Simulation summary

Compound & System & Functional & Remark & E$_{vac}$ − E$_{CBM}$ [eV] \\
\hline
YOCl & two-dimensional (2D) nanosheet, on the lattice of BiOCl & RPBE & - & 2.51 \\
In$_2$SeS & two-dimensional (2D) nanosheet & HSE06@PBE & doubtful & 4.18 \\
SnS$_2$ (tin sulfide) & two-dimensional (2D) nanosheet, +0.75% biaxial strain in its plane & HSE06@PBE & - & 4.92 \\
Ga$_2$SeS & two-dimensional (2D) nanosheet, +2% uniaxial strain along a shortest lattice vector, other dimensions held & PW91 & doubtful & 4.14 \\